First-principles data

compound; space group; system; method; remark; result
trigonal GeBi4Se7; P-3m1, no. 164; -; HSE; -; theoretical E_g 0.9 eV
cubic ordered VSi0.5Ge0.5; Fm-3m, no. 225; under 12 GPa pressure; r²SCAN; -; "length of lattice vector a 5.872 angstrom; theoretical density 6.646 g/cm^3; avg. NN distance r_NN 2.543 angstrom; mean V-site bond distance (CN = 8) 2.543 angstrom"
hexagonal SiO2; P6222, no. 180; -; GGA-PBEsol; -; ΔE relative to P41212 6.93 meV atom⁻¹
Al4BP5; I-4m2; -; r²SCAN; -; theoretical E_g^dir 1.321 eV
Co4Pd; R-3m; no spin; r²SCAN; doubtful: it includes the strain energy of another functional's geometry; ΔE vs. the FM-initialized calculation 585.3 meV per Co atom
orthorhombic Zr2Ag2Tl3Sn; Fmmm, no. 69; -; r²SCAN; -; "theoretical density 10.82 g/cm^3; avg. NN distance r_NN 3.073 angstrom; length of lattice vector a 8.434 angstrom; unit-cell edge length b 8.944 angstrom; unit-cell parameter c 9.191 angstrom; mean Tl-site bond distance (CN = 12) 3.133 angstrom"
tetragonal Sr2BiI; P4/mmm, no. 123; -; TM; -; formation enthalpy -1.3 eV atom⁻¹
rhombohedral Mg4Ge3Se5Te2; R3m, no. 160; (0001)-plane biaxial strain: -3%, cell clamped out of plane; GGA-PBEsol; -; "hole effective mass (harmonic mean over directions) 0.721 mₑ; strain energy 19.80 meV atom⁻¹; average of the two in-plane principal stresses (tension taken as positive) -4.986 GPa"